{"formula": "C₁₀H₄F₃NO₂S", "sg": "P2₁/c", "case": "under 8 GPa", "xc": "LAK", "calculated energy band gap [eV]": 2.91}
{"formula": "Mo₄Ta₃Nb₂", "sg": "P-3m1", "xc": "r²SCAN", "D_calc [g/cm^3]": 12.22, "mean nearest-neighbour distance [Å]": 2.737, "a [Å]": 4.561, "lattice parameter c [Å]": 8.389, "average first-shell bond length around the Ta site [Å]": 2.946}
{"formula": "CoRh₅", "sg": "P-3m1", "case": "(0001)-plane biaxial strain: -0.5%", "xc": "PBEsol", "out-of-plane strain ε_⊥ for the (0001) orientation [%]": 0.268}
{"formula": "Ta₂SnSe₄", "sg": "C2/m", "xc": "HSE06", "calculated energy band gap [eV]": 0.00}